Computed values

According to r2SCAN+rVV10, BaYCuTe3 (Cmcm) has a ρ of 6.03 g/cm³, a formation energy ΔEcp relative to the most competing phases of -34 meV atom⁻¹ and a cohesive energy of the solid of 4.52 eV atom⁻¹.